DFT results

Within DFT-HSE06, TlCu2InCl6 in R-3 is found to have a calculated energy gap of 2.8 eV.

Within DFT-PBEsol, Ta3V2CN4 in No. 156 is found to have a formation energy of -1.1 eV/atom.

Within PET-OMat-S (machine-learned potential), Zr4In2CO in No. 164 is found to have an elastic constant C44 of 61.02 GPa, a Poisson's ratio (Hill) of 0.282, a longitudinal wave velocity of the polycrystalline aggregate of 5.040 km s⁻¹, a transverse acoustic velocity vT in polycrystalline form of 2.778 km s⁻¹ and a Debye temperature from elastic constants of 350.9 K.

AgHg2ScSe3S in No. 8 (at the lattice parameters of AgHg2GaSe3S) was studied in evGW@r2SCAN, where its calculated lowest direct bandgap equals 1.941 eV.

ordered ZnS0.25Se0.75 in No. 8 (-0.5% isotropic strain within the (001) plane) was studied in DFT (LDA), where its calculated lowest direct bandgap equals 1.177 eV.

Ni3In2Ge in No. 191 (under biaxial strain of -2.4% in the (11-20) plane, other dimensions fixed) was studied in PET-MAD-S 1.6 (machine-learned potential) (remark: without LO-TO splitting), where its maximum zone-center phonon frequency (no LO-TO splitting) equals 326 cm⁻¹.

ScPdCoGa in No. 216 was studied in DFT-PBEsol (remark: not the ground state), where its magnetic moment per atom equals 0.2 μB/atom.

ordered Sn0.125Ge0.875 in No. 115 was studied in DFT-r2SCAN, where its mean atomic volume equals 24 Å³/atom.

ordered Hf0.5Ti0.5O2 in No. 119 was studied in DFT-PBEsol (remark: without LO-TO splitting), where its maximum zone-center phonon frequency (no LO-TO splitting) equals 675 cm⁻¹.

Within DFT-r2SCAN, YZrB4 in No. 191 is found to have a bulk resistivity × MFP, c direction of 15.98 10⁻¹⁶ Ω m².

In the lab, ZnTe (F-43m) shows a band gap of 2.2 eV (approximate). cubic ZnTe was studied in DFT-HSE06, where its calculated energy gap equals 2.3 eV.

La2RuP in No. 38 was studied in HSEsol, where its mean atomic volume equals 23 Å³/atom.

Within rMS-RPBEl, Th2SiGeSe2 in No. 71 is found to have a D(E) averaged from about 0.4 eV below to about 0.4 eV above EF of 0.205 states/eV per atom.

Within DFT-r2SCAN, Ga3AlPAs3 in No. 25 (under biaxial strain of +1.5% in the (001) plane, other dimensions fixed) (remark: without LO-TO splitting) is found to have a maximum zone-center phonon frequency (no LO-TO splitting) of 400 cm⁻¹.

BePbCd2S4 in No. 121 was studied in DFT-r2SCAN, where its mean atomic volume equals 24 Å³/atom.

Within DFT-r2SCAN, Hf2Ge in I4/mcm (+4.5% uniaxial strain along [100]) (remark: doubtful) is found to have a D(E) averaged from about 0.2 eV below to about 0.2 eV above EF of 0.308 states/eV per atom.

Within DFT-PBEsol, ordered ZnS0.5Se0.5 in No. 156 (under biaxial strain of +1% in the (0001) plane, other dimensions fixed) is found to have an energy difference ΔE with respect to the unstrained lattice of 1.828 meV/atom and an average in-plane normal stress (+ tensile, − compressive) of 1.617 GPa.

ZnHgSeTe in P3m1 (-3% biaxial strain in the (001) plane) was studied in Stillinger-Weber (force field) (remark: without LO-TO splitting), where its maximum zone-center phonon frequency (no LO-TO splitting) equals 317 cm⁻¹.

Within AM05, LiLuTe2 in P-3m1 is found to have a mean atomic volume of 27 Å³/atom.

Within MACE-MPA-0 (machine-learned potential), MoB in I41/amd (remark: without LO-TO splitting) is found to have a maximum zone-center phonon frequency (no LO-TO splitting) of 640 cm⁻¹.

Mg3Pd4Zn2 in No. 164 was studied in BEEF-vdW, where its formation energy equals -0.6 eV/atom.

Within DFT-PBEsol, MnPt8 in No. 139 (applied [100]–[001] shear of +4.5%) is found to have a magnetic moment per atom of 0.5 μB/atom.

OsPSb in No. 31 was studied in DFT-PBEsol, where its mh* (harmonic average over directions) equals 0.877 mₑ, its polycrystalline shear modulus in the Voigt-Reuss-Hill approximation equals 117.2 GPa, its Young's modulus (Voigt–Reuss–Hill average) equals 288.3 GPa, its Poisson's ratio (Hill) equals 0.231 and its longitudinal wave velocity of the polycrystalline aggregate equals 5.600 km s⁻¹.

La2NiAs2 in I4/mmm was studied in DFT-PBEsol (remark: without LO-TO splitting), where its maximum zone-center phonon frequency (no LO-TO splitting) equals 341 cm⁻¹.